Simulation summary

compound & system & method & remark & result \\
\hline
low-density a-InGaZnO4 (ρ = 4.75 g/cm³) & O atom (bonded to 1 In, 1 Ga and 1 Zn; 2.86 Å from the defect) at interstitial H (charge -1; as H on metal; nearest metals Ga at 1.6 Å, In at 2.2 Å, Zn at 3.5 Å, Zn at 3.8 Å and In at 4.0 Å) & DFT (r2SCAN) & such values missed their lab check; a learned potential made the glass; usually not the lowest form at this charge & C_Q (e²qQ/h) of ¹⁷O 4.99 MHz; quadrupole asymmetry parameter η 0.17 \\
wurtzite-type GaN with magnesium substituted on 16.7% and titanium on 16.7% of the cation sites & (0001) film at -2% biaxial strain, one quasi-random Ga32Mg8Ti8N48 cell, single domain & DFT (r2SCAN) & not checked against measurements & e33 piezoelectric coefficient 0.67 C/m2; e31 piezoelectric coefficient -0.56 C/m2; e15 piezoelectric coefficient -0.33 C/m2; effective piezoelectric stress coefficient e31,f of a clamped film -0.79 C/m2 \\
zinc-blende GeSi & indium substitutional on silicon, with the pure elements as reservoirs & hybrid DFT (HSE06) & not checked against measurements & formation energy with the Fermi level at midgap 0.87 eV; energetically most favorable charge state, Fermi level halfway between VBM and CBM -1 e; E_f(q = 0, EF = E_VBM) 1.20 eV; E_f(q = -1, EF = E_VBM) 1.42 eV \\
an isolated pair of neutral Fe and Br atoms & lowest electronic state found, relative to the separate atoms & scalar-relativistic MP2 & not checked against measurements; less sure, as one determinant describes the pair poorly & potential energy of interaction with the atoms 1.8 Å apart -0.403 eV; potential energy of interaction with the atoms 2 Å apart -2.298 eV \\
clean Ru(0001) & reaction TiCl4 → TiCl3* + Cl* at a full inhibitor layer of acetic acid (bound by AcOH → C2H3O2* + ½ H2; 7.6 per nm²), 1.57 nm² cell & rev-vdW-DF2//r²SCAN+rVV10 & not checked against measurements; the inhibitors move aside, over an unknown barrier & ΔE‡ relative to the separated reactants 1.75 eV; transition-state energy difference between the inhibited and uninhibited surfaces (inhibited − uninhibited, each at its best site) 4.52 eV; energy of the adsorbed products relative to the separated reactants 0.79 eV \\
zinc-blende aluminium antimonide & tin substitutional on antimony, charge -1 & DFT (r2SCAN) & - & tin–aluminum distance for the 4 closest aluminum neighbors 2.63 Å; longitudinal force constant ΦL(Sn–Al) for the 4 Al atoms nearest to Sn 6.0 eV/Å² \\
clean W(110) & reaction Mo(PhEt)2 → C16H19Mo* + H* (by C-H scission; Mo(PhEt)2 = bis(ethylbenzene)molybdenum) at a full inhibitor layer of (dimethylamino)trimethylsilane (bound by SiMe3(NMe2) → SiC5H14N* + ½ H2; 2.0 per nm²), less one molecule per cell,, 1.48 nm² cell & r²SCAN+rVV10 & not checked against measurements & ΔE‡ (from the adsorbed state) 0.06 eV \\
clean Rh(111) & reaction OH* → O* + H* (ligand's decomposition on a metal; following H2O → OH* + H), 0.99 nm² cell & r²SCAN+rVV10 & r2SCAN+rVV10's magnetism here may be an artefact & R(O-H) in the transition-state geometry, bond broken 1.34 Å; lower bound on the size of the imaginary frequency along the reaction coordinate at the TS 1442 1/cm \\